DFT results

## mono-H-terminated Si(111), one H per top-layer Si, etch step (*Si)SiF3 + H2O(g) → *SiH + SiF3(OH)(g) (H2O breaking the last Si-Si back bond), surface area of 1.15 nm² per cell
transition-state theory on RPBE//r2SCAN+rVV10 results
remark: r2SCAN+rVV10 missed its lab check on barriers
log10 r (r in s⁻¹ per free site) from the gas phase at 1 Torr, 25 °C: -24.8
log10 r (r in s⁻¹ per free site) from the gas phase at 1 Torr, 250 °C: -13.2
log10 r (r in s⁻¹ per free site) from the gas phase at 1 Torr, 600 °C: -6.8

## a-SiO<sub>2</sub> slab carrying 1.4 free OH per nm² of surface, etch step (*O)3SiF + HCl(g) → (*O)2SiClF + *OH (HCl breaking the Si-O back bond), Si site with initial bond lengths Si-F 1.58 Å and Si-O 1.63, 1.63, 1.65 Å, breaking the 1.65 Å bond, 1.45 nm² cell
transition-state theory on r2SCAN+rVV10 results
remark: this method missed its lab check on barriers; one patch of a glass that a learned potential made; one site of one small amorphous model; other bonds change too; the surface is metastable, as it has a lower form
log₁₀ of the barrier-crossing rate (s⁻¹ per free site) from the gas phase at 25 °C and 1 Torr: -13.8
log₁₀ of the barrier-crossing rate (s⁻¹ per free site) from the gas phase at 250 °C and 1 Torr: -7.0
log₁₀ of the barrier-crossing rate (s⁻¹ per free site) from the gas phase at 600 °C and 1 Torr: -3.2
log10 of the rate constant in s⁻¹ for reaction from the adsorbed state at 25 °C: -11.3
log10 of the rate constant in s⁻¹ for reaction from the adsorbed state at 250 °C: -1.2
log10 of the rate constant in s⁻¹ for reaction from the adsorbed state at 600 °C: 4.1